Simulation summary

Compound & Symmetry & Case & Functional & Remark & Result \\
\hline
V$_4$AlC$_2$P & P$\bar{6}$m2 & - & r2SCAN meta-GGA & - & lattice parameter a 2.975 Å; c 11.96 Å \\
UAsS & P4/nmm & (100)-oriented surface, 9.5 Å film & DFT (PBEsol) & - & work function φ 3.74 eV \\
Y$_6$Rh$_5$Cu & Cmmm & - & r2SCAN meta-GGA & - & lattice parameter a 4.809 Å; lattice parameter b 14.47 Å; c 6.921 Å; theoretical density 7.665 g/cm^3; mean nearest-neighbor separation 2.951 Å; shortest interatomic distance d$_{min}$ 2.944 Å \\
K$_5$AuO$_2$Te & P4/mmm & - & r2SCAN meta-GGA & - & compression modulus 25 GPa \\
Cu3Sn & P63/mmc & - & r2SCAN meta-GGA & - & lattice parameter a 5.506 Å; c 4.277 Å \\
ZrCuGa & F-43m & neutral Cu vacancy, 48-atom cell, from the pure elements & HSE06 hybrid DFT & doubtful: it includes the strain energy of another functional's geometry & formation energy E$_f$ 1.32 eV \\
Ca2AgCu2 & C2/c & - & MACE-MPA-0 (machine-learned potential) & - & lowest zone-centre optic mode frequency (negative when imaginary) 69.09 cm-1 \\
Y$_2$Cr$_2$C$_3$ & C2/m & (010)-oriented surface, 5.0 Å film & MACE-MPA-0 (machine-learned potential) & - & specific surface energy 2.03 J/m2 \\
MoPt4 & I4/mmm & - & DFT (PBEsol) & - & stiffness matrix element C33 415.0 GPa; stiffness matrix element C44 110.5 GPa; Poisson's ratio (Voigt–Reuss–Hill average) 0.333 \\
Hf$_2$AgZn$_2$ & P4/mbm & neutral N at an interstitial site, 30-atom cell, from the pure elements & DFT-LDA & doubtful: it includes the strain energy of another functional's geometry & formation energy E$_f$ -2.82 eV \\
IrB2 & Pmmn & (100) surface, 7.8 Å film & HSE06 hybrid DFT & doubtful: it includes the strain energy of another functional's geometry & specific surface energy 1.97 J/m2 \\
Nb$_2$IrPd & P4/mmm & (110)-oriented surface, 4.0 Å film & r2SCAN+rVV10 & - & work function φ 4.31 eV \\